Simulation summary

Compound  Symmetry  Case  Functional  Mean atomic volume [Å³ per atom]
PdNiSi<sub>2</sub>  No. 31  +1% [001] uniaxial strain  PBE  14
K2ClBr  R-3m  -  PBEsol  32